First-principles data

formula; system; method; remark; result
S-for-As or S-for-P substitution at the heterointerface of In0.5Al0.5As on (001)-oriented InP; impurity sheet density 1.43×10¹⁴ cm⁻²; r2SCAN meta-GGA; -; "energy relative to the main interface site (in place of P, in the interior of InP) 0.00 eV; energy relative to the main interface site (in place of P, in the sixth atomic layer of InP) 0.00 eV; energy relative to the main interface site (in place of P, in the fourth atomic layer of InP) 0.00 eV; energy relative to the main interface site (in place of P, in the second atomic layer of InP) 0.00 eV; energy relative to the main interface site (in place of As, in the first atomic layer of In0.5Al0.5As) 0.02 eV; energy relative to the main interface site (in place of As, in the interior of In0.5Al0.5As) 0.07 eV"
TiN(001) film on InP(001) substrate, Al on the In site at the interface; impurity sheet density 1.43×10¹⁴ cm⁻²; r2SCAN meta-GGA; "an idealized interface; this method failed its lab check on Si and Ge"; "energy relative to the main interface site (in place of In, in the interior of InP) 0.20 eV; energy relative to the main interface site (in place of In, in the sixth atomic layer of InP) 0.20 eV; energy relative to the main interface site (in place of In, in the fourth atomic layer of InP) 0.00 eV; energy relative to the main interface site (in place of In, in the second atomic layer of InP) 0.35 eV"
Ti in place of Ni at the interface of NiGe(001) on Ge(001); 1.03×10¹⁴ per cm²; HSE06 hybrid DFT; "the contact is strongly strained; an idealized interface; the same calculation in r2SCAN failed its lab check"; "energy relative to the main interface site (in place of Ni, in the fifth atomic layer of NiGe) 0.00 eV; energy relative to the main interface site (in place of Ni, in the interior of NiGe) 1.32 eV"
Ga in place of Ge or Si at the interface of PtSi(110) on Si0.5Ge0.5(111); 1.25×10¹⁴ per cm²; r2SCAN meta-GGA; "an idealized interface; this method failed its lab check"; "energy relative to the main interface site (in place of Si, in the fourth atomic layer of PtSi) 0.00 eV; energy relative to the main interface site (in place of Si, in the interior of PtSi) -0.09 eV"
germanium replacing silicon at the interface between TiSi(010) and Si(110); impurity sheet density 1.59×10¹⁴ cm⁻²; r2SCAN meta-GGA; "the contact is strongly strained; an idealized interface; this method failed its lab check"; "energy relative to the main interface site (in place of Si, in the interior of Si) 0.09 eV; energy relative to the main interface site (in place of Si, in the fifth atomic layer of Si) 0.09 eV; energy relative to the main interface site (in place of Si, in the third atomic layer of Si) 0.07 eV; energy relative to the main interface site (in place of Si, in the second atomic layer of Si) 0.07 eV; energy relative to the main interface site (in place of Si, in the first atomic layer of Si) 0.00 eV; energy relative to the main interface site (in place of Si, in the interior of TiSi) 0.49 eV"
Ti5Si3(10-11)/Si(001) interface with Zr substituted for Ti; impurity sheet density 1.69×10¹⁴ cm⁻²; HSE06 hybrid DFT; "the contact is strongly strained; an idealized interface; the same calculation in r2SCAN failed its lab check"; "energy relative to the main interface site (in place of Ti, in the first atomic layer of Ti5Si3) 0.00 eV; energy relative to the main interface site (in place of Ti, in the interior of Ti5Si3) 0.31 eV"
Si0.5Ge0.5/Si(110) heterojunction with Mg on an interfacial Ge or Si site; impurity sheet density 1.19×10¹⁴ cm⁻²; HSE06 hybrid DFT; "another sort of site lies lower; the alloy is an ordered stand-in"; "energy relative to the main interface site (in place of Si, in the interior of Si) 0.52 eV; energy relative to the main interface site (in place of Si, in the second atomic layer of Si0.5Ge0.5) 0.00 eV; energy relative to the main interface site (in place of Ge, in the second atomic layer of Si0.5Ge0.5) 0.03 eV; energy relative to the main interface site (in place of Ge, in the interior of Si0.5Ge0.5) -0.02 eV"
Mg in place of Ga at the interface of Pd(001) on GaAs(001); 1.56×10¹⁴ per cm²; HSE06 hybrid DFT; "an idealized interface; the same calculation in r2SCAN failed its lab check on Si and Ge"; "energy relative to the main interface site (in place of Ga, in the interior of GaAs) 0.64 eV; energy relative to the main interface site (in place of Ga, in the third atomic layer of GaAs) 0.00 eV"